Compound & Case & Method & Remark & IR band intensity per simulation cell (sum over both field directions parallel to the surface) [km/mol] \\
\hline
amorphous SiO2 surface with 4.1 OH groups per nm² & band of the Si-O stretch of OH bonded to Si (mixed with the motion of the slab's own bonds; the lower in wavenumber of 2 such; one mode per cell) at the reacting site after the step O-H* + O-HfI3* → (O)2HfI2* + HI (earlier: HfI4 binds at O-H and loses I as HI), 1.5 nm² cell & PBEsol & not checked against measurements; one small patch, and a learned potential made the glass; the product may have lower forms; rough, from few k-points & 190 \\